Calculated properties

Q: What does HSE06 on r2SCAN geometries give for an O atom (bonded to 2 In and 2 Ga; 3.61 Å from the defect) at an O vacancy holding one H (charge +1; as H on metal; the missing O was bonded to 1 In and 2 Zn; nearest metals Zn at 1.8 Å, In at 2.2 Å, Zn at 2.3 Å, In at 2.8 Å and Ga at 3.1 Å) in amorphous InGaZnO4 (cooled at 270 K/ps) (remark: such values missed their lab check; a learned potential made the glass; includes a lasting rearrangement of the glass)?
A: The ¹⁷O quadrupole coupling constant (C_Q) is 1.81 MHz.